HgCdMg4Se6 (P1, #1); MS0 (remark: doubtful: it includes the strain energy of another functional's geometry); excess enthalpy over a mechanical mixture of Cc Mg2CdSe3 and Cc Mg2HgSe3: 0.042 meV atom⁻¹